Simulation summary

DD-PBE0 on HSE06 geometries run on monoclinic hafnium(IV) oxide [P2_1/c], niobium replacing hafnium neighboring sulfur replacing oxygen, charge -1, spin 1, on the O site with 3 Hf at a mean 2.08 Å, about C1 symmetry, nucleus: Nb with 6 O at 2.16 to 2.25 Å and 1 S at 2.34 Å, part of the defect and with the most spin (remark: transition-metal guests' couplings missed their lab check; the orbital term is left out, and may be large) finished: axial ⁹³Nb hyperfine coupling b (A∥ = a + 2b) = 25.2 MHz